When Ge₂CO₂ in #119 is calculated with SevenNet-l3i5+D3(BJ) (machine-learned potential) (remark: doubtful: it relaxed to a cell whose proportions differ from the given one's by over 8%), the single-crystal elastic constant C44 is 5.50 GPa. We ran MACE-MPA-0 (machine-learned potential) on MnFe₆Ni in #123 and found that its single-crystal elastic constant C44 is 129.3 GPa. We ran PET-OMat-S (machine-learned potential) on Cd5HgTe6 in P3m1 and found that its single-crystal elastic constant C44 is 11.01 GPa. We ran PBE on Au in #225 and found that its single-crystal elastic constant C44 is 27.77 GPa. In experiments on it, the C44 is 42 GPa (fcc, 298 K).